Simulation summary

[r2SCAN+rVV10] 8-formula-unit perovskite SrZrO₃ cell containing 2 In in place of Zr and 1 vacant O site, lowest in energy of the configurations tested, no applied stress, space group Pm (remark: not checked against measurements): effective coordination number of Zr = 6, largest displacement of Zr from its ideal site = 0.04 Å, mean bond length of In = 2.099 Å, shortest bond of In = 2.032 Å, effective coordination number of In = 5, largest displacement of In from its ideal site = 0.11 Å
[r2SCAN+rVV10] perovskite BaZrO₃ with 1 In and 1 Ta both substituting for Zr per 8 formula units, most stable of the configurations tested, unstressed P1̄ structure (remark: not checked against measurements; its symmetry isn't settled): effective coordination number of Zr = 6, largest displacement of Zr from its ideal site = 0.00 Å, mean bond length of Ta = 1.999 Å, shortest bond of Ta = 1.963 Å, effective coordination number of Ta = 6, largest displacement of Ta from its ideal site = 0.00 Å